Simulation summary

Compound  Symmetry  System  Theory  Remark  Result
Ru  P63/mmc  ordered alloy with tungsten at a site fraction x = 1/16 on the ruthenium sublattice, neutral Ru15W cell of symmetry P-6m2, in tension along [0001], other stresses relaxed  DFT (r2SCAN)  -  spacing of the Ru-Ru neighbours stretched most by the load at 13.8% strain in tension 3.064 Å; spacing of the Ru-Ru neighbours stretched most by the load at 14.1% strain in tension 3.074 Å; spacing of the Ru-Ru neighbours stretched most by the load at 14.4% strain in tension 3.078 Å; spacing of the Ru-Ru neighbours stretched most by the load at 15% strain in tension 3.107 Å
cubic RuSi  Pm-3m  under a constant hydrostatic pressure of 4 GPa, in tension along [100], other stresses relaxed, stress and strain counted from the hydrostatic state  DFT (r2SCAN)  past the first instability in r2SCAN  spacing of the Ru-Ru neighbours stretched most by the load at 8.8% strain in tension 3.153 Å; spacing of the Ru-Ru neighbours stretched most by the load at 10% strain in tension 3.190 Å; spacing of the Ru-Ru neighbours stretched most by the load at 10.9% strain in tension 3.215 Å; spacing of the Ru-Ru neighbours stretched most by the load at 12.5% strain in tension 3.262 Å; spacing of the Ru-Ru neighbours stretched most by the load at 15% strain in tension 3.335 Å